{"formula": "4H-SiC", "sg": "P63mc", "case": "C on Si's site next to Ga on Si's site, 4H polytype, charge 0, spin 1/2, on the hexagonal site of Si and the quasi-cubic site of Si, about Cs symmetry, nucleus: C with 4 Si at 1.89 Å, 6.3 Å from the atom with the most spin, mean of 2 alike", "xc": "DD-PBE0 on HSE06 geometries", "isotropic ¹³C hyperfine coupling a [MHz]": 2.93, "axial ¹³C hyperfine coupling b (A∥ = a + 2b) [MHz]": 3.22, "net spin on the atom (in its Voronoi cell) [electrons]": 0.028}
{"formula": "amorphous Ga2O3", "case": "Ga atom (with a share of the trapped electrons; neighbours O at 1.86, 1.94, 1.98 and 2.26 Å; nearest metal Ga at 2.53 Å; 1.81 Å from the defect) at an O vacancy with one H 3.0 Å away (charge -1; as H on metal; the missing O was bonded to 3 Ga; the metals nearest to the vacant site are Ga at 1.5 Å, Ga at 1.8 Å, Ga at 2.3 Å, Ga at 3.2 Å and Ga at 3.5 Å)", "xc": "r²SCAN", "remark": "a learned potential made the glass; metals trap two of the electrons", "gain of s electrons in the atom's sphere (relative to the same atom without the defect)": 0.08}
{"formula": "bare Ru(0001)", "case": "F atom (bonded to S; one of 2 alike) of intact adsorbed SF4, coverage 0.99 per nm²", "xc": "RPBE ΔSCF on r²SCAN+rVV10 geometries", "remark": "not checked against measurements; at best metastable, as a reacted form is lower", "core-level F 1s binding-energy shift (relative to F bonded to S in gaseous SF4, F-S 1.56 Å, after adding the adsorbate-free surface's work function) [eV]": -5.51}
{"formula": "gaseous Cr(CO)4(PF3)", "case": "name: tetracarbonyl(trifluorophosphine)chromium", "xc": "G0W0@ωB97X-D3(BJ)//ωB97X-D3(BJ)", "remark": "not checked against measurements", "binding energy of occupied level 19 (counted from the highest, with levels of like energy grouped) [eV]": 34.1, "binding energy of occupied level 20 (counted from the highest, with levels of like energy grouped) [eV]": 34.9, "binding energy of occupied level 21 (counted from the highest, with levels of like energy grouped) [eV]": 38.4, "binding energy of occupied level 22 (counted from the highest, with levels of like energy grouped) [eV]": 39.9}
{"formula": "amorphous Ga-Zn-O with Ga:Zn = 5:1", "case": "O atom (bonded to 3 Ga; 3.36 Å from the defect) at interstitial H (charge -1; as a hydroxyl; nearest metals Ga at 2.4 Å, Ga at 2.5 Å, Ga at 2.5 Å, Ga at 2.7 Å and Ga at 2.9 Å)", "xc": "r²SCAN", "remark": "not checked against measurements; a learned potential made the glass; metals trap two of the electrons; includes a lasting rearrangement of the glass; without the cell's charged background, about 0.2 eV higher per unit of positive charge; with the core hole its sign may differ", "initial-state O 1s binding-energy shift (relative to its element's mean in the defect-free film) [eV]": 0.01, "initial-state O 1s binding-energy shift (relative to the same atom without the defect) [eV]": -0.49}
{"formula": "clean c-TaN(100) with a distorted structure", "case": "W atom (bonded to 4 N, and to N of the surface) of intact adsorbed W(NtBu)2(NMe2)2, at a coverage of 0.65/nm²", "xc": "PBEsol ΔSCF on r²SCAN+rVV10 geometries", "remark": "its lab check passed, but had no case like this; the thin slab distorts; the surface is metastable, as it has a lower form; the slab is probably too thin, so it may be 0.4 eV off; its calibration, in a metal, may not carry over; at best metastable, as a reacted form is lower; a bond of the surface opens; less sure for a transition metal in a compound", "core-level W 4f7/2 binding energy (from the Fermi level, calibrated to one measured line) [eV]": 32.64}
{"formula": "a-InGaZnO4 (low density, 4.75 g/cc)", "case": "O atom (of those within 4 Å) whose 1s level changes most at an O vacancy (charge 0)", "xc": "r²SCAN", "remark": "such values missed their lab check; a learned potential made the glass; some sites aren't minima in HSE06; some sites include a lasting rearrangement of the glass", "size of the quadrupole coupling C_Q of ¹⁷O (mean over 32 sites) [MHz]": 4.60, "size of the quadrupole coupling C_Q of ¹⁷O (lowest of 32 sites) [MHz]": 2.64, "size of the quadrupole coupling C_Q of ¹⁷O (highest of 32 sites) [MHz]": 6.23, "scatter (1σ) of the size of the quadrupole coupling C_Q of ¹⁷O (over 32 sites) [MHz]": 0.97}
{"formula": "amorphous In-Ga-O with In:Ga = 1:5", "case": "O atom (of a hydroxyl; neighbours Ga at 2.07 Å (which has 5 O), In at 2.24 Å (6 O), In at 2.26 Å (6 O); H at 0.978 Å; 0.98 Å from the defect) at interstitial H (charge +1; as a hydroxyl; nearest metals In at 2.4 Å, Ga at 2.5 Å, In at 2.6 Å, Ga at 3.0 Å and Ga at 3.4 Å), 1 eV broadening, energies calibrated against the measured ZnO peak", "xc": "r²SCAN with a full core hole", "remark": "not checked against measurements; a learned potential made the glass", "peak cross-section of the O K-edge absorption (1st of 3 peaks) [Mb]": 1.49, "peak cross-section of the O K-edge absorption (2nd of 3 peaks) [Mb]": 0.84, "peak cross-section of the O K-edge absorption (3rd of 3 peaks) [Mb]": 0.79}